Calculated properties

| Formula | Space group | System | Theory | Remark | Formation energy E_f [eV] |
|---|---|---|---|---|---|
| Cs₂As₃ | Fmmm | neutral Cs interstitial (Csᵢ), 30-atom cell, Cs-rich | PBEsol | - | 0.4 |
| Ni5GaSe8 | I-4m2 | neutral Ni vacancy (6-fold site), 28-atom cell, from the pure elements | PBEsol | - | 1.4 |
| Y2FeAl4Ge2 | I4/mmm | neutral Ge-on-Al antisite, 36-atom cell, from the pure elements | PET-OMat-S (machine-learned potential) | - | 0.3 |
| AgCu₂Al | P4mm | neutral Cu monovacancy (V_Cu) (8-fold site), 32-atom cell, from the pure elements | HSE06 | doubtful: it includes the strain energy of another functional's geometry | 0.8 |